With r²SCAN+U, we obtain for MnO8TaZr2 (C2/m) a shear modulus μ of 96.1 GPa, a Young modulus of 249 GPa, a Poisson coefficient of 0.29, a D_calc of 6.27 g/cm3, a K of 199 GPa and a Ranganathan–Ostoja-Starzewski anisotropy index of 1.5.
Calculations on LaPtF7 (P21/c) with r²SCAN yield a Pugh ratio (K/G) of 1.80, a compressional wave velocity of 3.60 km s⁻¹, a v_t of 2.03 km s⁻¹, a mean sound velocity v_m of 2.26 km s⁻¹, a Debye temp. of 269 K and a minimum lattice thermal conductivity κ_min of 0.68 W m⁻¹ K⁻¹.
With r²SCAN, we obtain for CoNaNp2O8 (Cmmm) a m_e*[010] of 3.6 m_e and an effective electron mass in the a direction of 8.8 m_e.
Calculations on CuY3Zn (Cmcm) with r²SCAN yield a shear modulus μ of 33.8 GPa, a Young modulus of 85.4 GPa, a Poisson coefficient of 0.26, a D_calc of 5.45 g/cm3, a K of 59.7 GPa and a Ranganathan–Ostoja-Starzewski anisotropy index of 0.11.